Calculated properties

HSE06 on r2SCAN geometries predicts that an O atom (bonded to 2 Ga and 2 Zn; 3.82 Å from the defect) at interstitial H (charge -1; as a hydroxyl; nearest metals Ga at 2.4 Å, Ga at 2.4 Å, Ga at 2.5 Å, Ga at 2.5 Å and Ga at 2.6 Å) in a-GaZnO (Ga:Zn = 2:1) (remark: such values missed their lab check; a learned potential made the glass; metals trap two of the electrons, and in HSE06 such forms are almost never as stable as charge +1) has a ¹⁷O NMR quadrupolar coupling parameter C_Q of -2.97 MHz. rev-vdW-DF2 gives solid Ru(C5Me5)2 (molecular crystal, space group Cmce, 2 formula units per primitive cell, hypothetical packing copied from the Fe analogue) (remark: this method missed its lab check on differences between like compounds; probably too high, as the crystal has no thermal expansion or disorder) a solid-to-vapor entropy change at 1 bar and 298 K of 211 J/(mol K).